Simulation summary

According to PBEsol+D3(BJ), P<sub>Al</sub><sup>0</sup> in AlP [Imm2] (Al-rich chemical potentials, 32 atoms per supercell, biaxial ε<sub>∥</sub> = -1% in (110)) (remark: doubtful: it includes the strain energy of another functional's geometry) has a formation energy of 3.9 eV.

According to PET-OMat-S (machine-learned potential), V<sub>K</sub><sup>0</sup> (10-fold site) in K<sub>2</sub>BaSi<sub>4</sub> [Ima2] (28-atom cell, μ<sub>i</sub> = μ<sub>i</sub>(pure element)) has a formation energy of 0.5 eV.

According to HSE06@PBE, the (11-20) surface of Al2PAs [R3m] (7.9 Å film) has an ionization potential of 6.0 eV.

According to DFT-PBEsol, the (111) surface of MoCo<sub>3</sub> [Pm-3m] (6.1 Å thin film) has a D(E) averaged from about 0.2 eV below to about 0.2 eV above E<sub>F</sub> of 1.345 states/eV per atom, a spin polarization around the Fermi energy of -30.75 % and a maximum local spin moment of 0.652 μB.

At the vdW-DF-C09 level, Se<sub>i</sub><sup>0</sup> in WVSe<sub>2</sub>Te<sub>2</sub> [P-6m2] (24-atom cell, μ<sub>i</sub> = μ<sub>i</sub>(pure element)) (remark: doubtful: it includes the strain energy of another functional's geometry) shows a formation energy of 1.6 eV.

According to rSCAN, the (100) surface of HfWO<sub>4</sub> [P2<sub>1</sub>] (9.8 Å thin film) has an ionization potential of 4.8 eV.

According to DFT (LDA), Cl<sub>S</sub> in In<sub>4</sub>Se<sub>3</sub>S [P3m1] (sublattice concentration 1/4) (remark: doubtful: the moment doesn't fit the electron count, so bands are partly filled on this k-mesh) has a total magnetic moment per cell of 0.519 μB and a maximum local spin moment of 0.077 μB.

According to revPBE, the (0001) surface of corundum-type Ti<sub>2</sub>O<sub>3</sub> (9.3 Å thin film) (remark: doubtful: it includes the strain energy of another functional's geometry) has a surface energy γ of 1.5 J m⁻².